Calculated properties

1. zinc-blende SiGe (F-43m): DD-RSH-CAM computed direct band gap 2.401 eV
2. Ga3PAsSb (P3m1): mTASK computed direct band gap 0.478 eV
3. Ga2AlSb2As (Imm2, No. 44): HSE06 computed direct band gap 1.297 eV, directional harmonic mean hole mass ⟨1/m_h*⟩⁻¹ 0.147 m_0
4. CaBe5P4 (P-3m1): DD-PBE0 computed direct band gap 2.002 eV
5. AlGaSnI6 (R3, No. 146), +1% uniaxial strain along [1-100]: GLLB-SC computed direct band gap 3.385 eV
6. Ga2SSe2 (Cm): LAK computed direct band gap 1.561 eV
7. Cu2ZnSiO4 (C2/m, No. 12): HSE06 computed direct band gap 3.077 eV, directional harmonic mean hole mass ⟨1/m_h*⟩⁻¹ 1.815 m_0, G_H 61.81 GPa, aggregate Young's modulus Y (VRH) 164.6 GPa, Poisson's ratio (Hill) 0.332, polycrystalline longitudinal sound velocity 6.584 km/s
8. PbCd3Se3Te (Pmm2, No. 25), -3% biaxial strain in the (010) plane: r²SCAN+rVV10 computed direct band gap 1.671 eV